Computed values

Zn2HfO4 (Imma), Sb-on-Zn substitution (4-fold site), 1 of 8 replaced
functional: BEEF-vdW
remark: doubtful: it includes the strain energy of another functional's geometry
energy of substitution: 3.04 eV

Mg2ZrTiNi4Bi4 (I-4)
functional: PET-OMat-S (machine-learned potential)
polycrystalline shear wave velocity: 2.355 km s⁻¹
θD from elastic constants: 288.0 K

Mg2Si (P-62m), (10-10) surface, 6.1 Å film
functional: rev-vdW-DF2
work function: 4.08 eV

(11-20) Co2Pd3Ni surface (P3m1), 6.6 Å thin film
functional: r²SCAN
surface energy per unit area: 1.84 J m-2

MgB2S4 (I4/m), neutral vacant B site, 56-atom cell, μi = μi(pure element)
functional: r²SCAN
remark: doubtful
formation energy E_f: 4.49 eV

Ti2NbTe6 (C2/m)
functional: HSE06+D3(BJ)
electronic density of states near the Fermi level (within about 0.4 eV): 0.418 states/eV per atom

(110) Ga3As2Sb surface (Cmc21), 8.1 Å thin film
functional: HISS+SOC
calculated band gap: 1.90 eV

GeC3 (P-4m2)
functional: DFT-LDA
remark: doubtful: the cell and its end members may not have kept one structure
enthalpy of mixing ΔH_mix with respect to pure Fd-3m carbon and Fd-3m germanium: 807.2 meV atom⁻¹

(11-20) GaAlAsSb surface (R3m), 10.4 Å thin film
functional: r²SCAN+D4
surface energy per unit area: 0.71 J m-2

(100) Ca2MgPd2 surface (Immm), 6.5 Å thin film
functional: r²SCAN
surface energy per unit area: 0.97 J m-2

MgNi3F8 (R-3m), sheet, 1 layer
functional: r²SCAN+rVV10
formation energy from the elements: -2.54 eV/atom

IrB (P63/mmc), Al-on-B substitution, 1 of 16 replaced
functional: GGA-PBEsol
electronic density of states near the Fermi level (within about 0.4 eV): 0.164 states/eV per atom

Sc3RhGaAl2Sn2 (Amm2)
functional: SG4
calculated band gap: 0.00 eV

(010) ordered GaP0.2Sb0.8 surface (Imm2), 10.6 Å thin film
functional: DFT-LDA
remark: doubtful: it includes the strain energy of another functional's geometry
surface energy per unit area: 0.69 J m-2

ordered SnSe1.5Te0.5 (Pmn21)
functional: HSE06+D3(BJ)
calculated lowest direct bandgap: 0.253 eV

W3CrB4 (P1), C substituting for B (site 4 of 4), 1 in 16
functional: r²SCAN
energy of substitution: 2.34 eV

RaGa2Br6 (R3), sheet, 4 layers
functional: rVV10
calculated lowest direct bandgap: 2.695 eV

Cd3Hg4Te7 (Cm), Zn-on-Hg substitution (site 1 of 4), 1 of 8 replaced
functional: HSE
calculated largest energy gap near the Fermi level: 0.661 eV
calculated occupied-unoccupied gap: 0.661 eV

HfCrPt6 (P4/mmm), Zr substituting for Hf, 1 in 4
functional: HSE
electronic density of states near the Fermi level (within about 0.4 eV): 0.517 states/eV per atom
spin polarisation near the Fermi level: 11.72 %
net spin magnetization integrated over the cell: 14.18 μ_B
largest local spin magnetic moment μ_spin: 3.544 μ_B

(010) Ba2RuO2Se2 surface (C2/m), 6.0 Å thin film
functional: HSE12s
calculated band gap: 0.00 eV

ordered PtS0.75Te1.25 (P3m1), Br-on-Te substitution (site 2 of 5), 1 of 20 replaced
functional: rVV10
energy of substitution: 0.13 eV

Co3NiPt4 (P1)
functional: HSE
electronic density of states near the Fermi level (within about 0.4 eV): 0.289 states/eV per atom
spin polarisation near the Fermi level: -18.32 %
largest local spin magnetic moment μ_spin: 2.296 μ_B

Sr4SiGe3F4 (Pm)
functional: GGA-PBEsol
remark: doubtful
me*: 0.10 m_0

ZrTiSe4 (P2/m), Mo substituting for Zr, 1 in 4
functional: r²SCAN+rVV10
electronic density of states near the Fermi level (within about 0.4 eV): 0.251 states/eV per atom
spin polarisation near the Fermi level: 44.14 %
net spin magnetization integrated over the cell: 2.339 μ_B
largest local spin magnetic moment μ_spin: 1.689 μ_B